{"compound": "Tl4O(CO3)", "space_group": "C2/m", "method": "r2SCAN meta-GGA", "net spin moment [Bohr magnetons per atom]": 0.00}
{"compound": "F5 In3", "space_group": "Pm, no. 6", "method": "r2SCAN+rVV10", "net spin moment [Bohr magnetons per atom]": 0.00}
{"compound": "As8 Ga7 In1", "space_group": "F-43m, no. 216", "method": "HSE06 hybrid DFT", "net spin moment [Bohr magnetons per atom]": 0.00}
{"compound": "Cr1 Cu1 Fe1 O3", "space_group": "Cmcm, no. 63", "method": "r2SCAN+U", "remark": "the magnetic order is undecided", "net spin moment [Bohr magnetons per atom]": 0.69}
{"compound": "Cu1 Ge1 P1 Se1", "space_group": "R3m, no. 160", "method": "r2SCAN meta-GGA", "net spin moment [Bohr magnetons per atom]": 0.00}
{"compound": "Na3 Ni2 O6 Ru1", "space_group": "Fddd, no. 70", "method": "r2SCAN+U", "net spin moment [Bohr magnetons per atom]": 0.00}
{"compound": "Au3 Ir2", "space_group": "R-3m, no. 166", "method": "r2SCAN meta-GGA", "net spin moment [Bohr magnetons per atom]": 0.00}
{"compound": "Ga1 Sb1 Se5 Sn1", "space_group": "P-1, no. 2", "method": "r2SCAN+rVV10", "net spin moment [Bohr magnetons per atom]": 0.00}
{"compound": "F7 La1 Ru1", "space_group": "P2/c, no. 13", "method": "r2SCAN+rVV10", "remark": "the magnetic order is undecided", "net spin moment [Bohr magnetons per atom]": 0.00}
{"compound": "B1 Fe1 Se3", "space_group": "P-3m1, no. 164", "method": "r2SCAN+rVV10", "remark": "the magnetic order is undecided", "net spin moment [Bohr magnetons per atom]": 0.17}
{"compound": "Ce2 O8 Pa1 Y1", "space_group": "I-4m2, no. 119", "method": "r2SCAN meta-GGA", "net spin moment [Bohr magnetons per atom]": 0.00}
{"compound": "HfNbSi2", "space_group": "Pmmn", "method": "r2SCAN meta-GGA", "net spin moment [Bohr magnetons per atom]": 0.00}
{"compound": "N2 Nb2 Zr1", "space_group": "P6_3/mmc, no. 194", "method": "GGA-PBEsol", "net spin moment [Bohr magnetons per atom]": 0.00}
{"compound": "Ba2 O6 Ru1", "space_group": "C2/m, no. 12", "method": "r2SCAN meta-GGA", "net spin moment [Bohr magnetons per atom]": 0.34}
{"compound": "Ir3 U2 Zn1", "space_group": "P6_3/mmc, no. 194", "method": "r2SCAN meta-GGA", "net spin moment [Bohr magnetons per atom]": 0.69}
{"compound": "LaMnNi2", "space_group": "R-3m", "method": "r2SCAN meta-GGA", "net spin moment [Bohr magnetons per atom]": 0.00}
{"compound": "O24 Sr7 Tc8", "space_group": "P-4m2, no. 115", "method": "r2SCAN meta-GGA", "net spin moment [Bohr magnetons per atom]": 0.00}
{"compound": "Cs2 Mn1 Ni1 O4", "space_group": "P2, no. 3", "method": "r2SCAN+U", "remark": "the magnetic order is undecided", "net spin moment [Bohr magnetons per atom]": 0.38}
{"compound": "Mo2 Rh1 Te4", "space_group": "P-1, no. 2", "method": "r2SCAN+rVV10", "net spin moment [Bohr magnetons per atom]": 0.00}
{"compound": "Bi3ScMo2O12", "space_group": "C2/c", "method": "HSE06 hybrid DFT", "net spin moment [Bohr magnetons per atom]": 0.00}
{"compound": "S1 Sr1", "space_group": "P6_3/mmc, no. 194", "method": "r2SCAN meta-GGA", "net spin moment [Bohr magnetons per atom]": 0.00}
{"compound": "cotunnite-type ZrO2", "space_group": "Pnma, no. 62", "method": "GGA-PBEsol", "net spin moment [Bohr magnetons per atom]": 0.00}
{"compound": "Ba2 Mo1 Nb1 O6", "space_group": "Fm-3m, no. 225", "method": "HSE06 hybrid DFT", "net spin moment [Bohr magnetons per atom]": 0.00}
{"compound": "Cs3Sc3Ti2S10", "space_group": "Cm", "method": "rev-vdW-DF2", "net spin moment [Bohr magnetons per atom]": 0.00}
{"compound": "K1 Ni2 O6 Sr2", "space_group": "P-1, no. 2", "method": "r2SCAN+U", "net spin moment [Bohr magnetons per atom]": 0.09}
{"compound": "Cu7MgRh6O14", "space_group": "P-1", "method": "r2SCAN meta-GGA", "remark": "the magnetic order is undecided", "net spin moment [Bohr magnetons per atom]": 0.04}
{"compound": "Cs2K2LiInSn3", "space_group": "P1", "method": "r2SCAN meta-GGA", "net spin moment [Bohr magnetons per atom]": 0.00}
{"compound": "NaAgSiF6", "space_group": "P321", "method": "r2SCAN meta-GGA", "net spin moment [Bohr magnetons per atom]": 0.00}
{"compound": "B2 Hf1 Ni1 O6", "space_group": "R-3, no. 148", "method": "r2SCAN+U", "net spin moment [Bohr magnetons per atom]": 0.00}
{"compound": "Mn8Si", "space_group": "Cmcm", "method": "r2SCAN meta-GGA", "net spin moment [Bohr magnetons per atom]": 0.34}
{"compound": "Co1 Ge4 Mn11", "space_group": "Pmm2, no. 25", "method": "r2SCAN meta-GGA", "net spin moment [Bohr magnetons per atom]": 1.11}
{"compound": "chalcopyrite MgSiP2", "space_group": "I-42d", "method": "r2SCANh", "net spin moment [Bohr magnetons per atom]": 0.00}